Calculated properties

Within PBEsol, Ca2MgAu4Ga3 (No. 115) is found to have a DOS within ~0.4 eV of EF of 0.457 states/eV per atom.
Within MS-B86bl, a thallium-for-aluminum substitution (12-fold site) in Au7Al5 (No. 12) (sublattice concentration 1/15) is found to have a DOS within ~0.4 eV of EF of 0.280 states/eV per atom.
Within HSE06, a neutral La vacancy in BaLaMn2S5 (P4/mmm) (36-atom cell) (remark: not the ground state) is found to have a DOS within ~0.4 eV of EF of 0.211 states/eV per atom, a spin polarisation near the Fermi level of 79.70 %, a net spin magnetisation per cell of 33.06 μB and a maximum spin magnetic moment on a single atom of 4.102 μB.
Within r²SCAN+SOC, a neutral missing hafnium atom (site 2 of 2) in Hf3TiIr12 (No. 123) (calculated in a cell of 32 atoms) is found to have a DOS within ~0.4 eV of EF of 0.767 states/eV per atom.
An arsenic-for-nitrogen substitution in Hf2ZrAgN (No. 10) (sublattice concentration 1/6) was studied in HSE06, where its DOS within ~0.4 eV of EF equals 0.383 states/eV per atom.
Within v2-sregTM, a thallium-for-indium substitution in ScPtPdIn (No. 216) (sublattice concentration 1/8) is found to have a DOS within ~0.4 eV of EF of 0.491 states/eV per atom.
Within rVV10, a neutral nickel antisite on the palladium site in WPdNi4 (No. 216) (calculated in a cell of 24 atoms) is found to have a DOS within ~0.4 eV of EF of 0.927 states/eV per atom.
Within PBEsol, O substituting for B in LuFe4B (P6/mmm) (1 in 6) is found to have a DOS within ~0.4 eV of EF of 0.864 states/eV per atom, a spin polarisation near the Fermi level of -21.23 %, a net spin magnetisation per cell of 42.16 μB and a maximum spin magnetic moment on a single atom of 2.358 μB.
Within HSE06, a neutral missing oxygen atom (next to 1 Mo and 1 Nb) in VNbMo2O10 (No. 99) (calculated in a cell of 28 atoms) is found to have a DOS within ~0.4 eV of EF of 0.026 states/eV per atom, a spin polarisation near the Fermi level of -26.16 %, a net spin magnetisation per cell of 2 μB and a maximum spin magnetic moment on a single atom of 0.742 μB.
A germanium-for-indium substitution in BaMgPt2In (No. 119) (sublattice concentration 1/5) was studied in optPBE-vdW, where its DOS within ~0.4 eV of EF equals 0.482 states/eV per atom.
Within optPBE-vdW, Ta6WC7 (No. 2) is found to have a DOS within ~0.4 eV of EF of 0.347 states/eV per atom.
Pt2Ni4Al5Ga (No. 107) (near configuration) was studied in WC, where its DOS within ~0.4 eV of EF equals 0.407 states/eV per atom.
Within LDA, V12NiSi3 (No. 47) is found to have a DOS within ~0.4 eV of EF of 1.196 states/eV per atom.
As substituting for Pd in TaPd (P4/nmm) (1 in 16) was studied in PBEsol, where its DOS within ~0.4 eV of EF equals 0.665 states/eV per atom.
YPt6B2 (No. 162) was studied in HISS, where its DOS within ~0.4 eV of EF equals 0.245 states/eV per atom.
Within HSE06, a neutral missing potassium atom (site 1 of 2) in K3Ta2PbO9 (No. 164) (calculated in a cell of 30 atoms) is found to have a DOS within ~0.4 eV of EF of 0.449 states/eV per atom.